At the DFT (r2SCAN) level, the (101) surface plane of ReSrO4 (Pbcn, No. 60) (remark: perhaps lowered by a distortion) shows a surface energy per unit area of 0.5 J/m^2. According to G₀W₀@HSE06, monoclinic gallium(III) selenide has a min. Eg^dir (G0W0, HSE06 start) of 2.65 eV and a difference between the lowest direct and fundamental band gaps (E_dir − Eg) from G₀W₀ on top of HSE06 of 0.00 eV. In experiments on it, the band gap is 1.98 eV (β, 300 K, electrical). According to an optimally tuned hybrid (PBE-based, with a spin-orbit correction), SnSi2O6 (C2/c, No. 15) has a computed difference between the minimum direct gap and the fundamental gap with the optimally tuned hybrid functional of 0.07 eV. At the DFT (r2SCAN) level, Mg5In3 (Fmmm) shows an E_form of -0.1 eV per atom. According to AFQMC on the volume (with the RPA's size correction), Al2SrSe4 (C2/c, No. 15) has an AFQMC atomic volume of 27.00 A^3/atom, a volume correction ΔV/V from AFQMC of -3.3 % and an auxiliary-field QMC bulk modulus B of 22.9 GPa. According to full matrix elements in PBEsol, on HSE06's bands, chalcopyrite CdSnP2 (I-42d) (carriers: electrons) has a full-matrix-element electron mobility of 5900 cm2/V·s. At the r2SCAN+rVV10 level, the (211) surface plane of MoCs2I6 (Fm-3m, No. 225) shows a surface energy per unit area of 0.2 J/m^2. At the hybrid DFT (HSE06) level, Sc2La2SrO7 (P4_2/mnm, No. 136) shows a computed E_gap of 5.5 eV.